- orthorhombic K2PdSe2 (Immm, orthorhombic), start: HSE06: G₀W₀@HSE06 minimum direct energy gap E_g from HSE06-based G₀W₀ 2.95 eV, excess of the smallest direct quasiparticle bandgap over the fundamental one in one-shot GW from HSE06 0.55 eV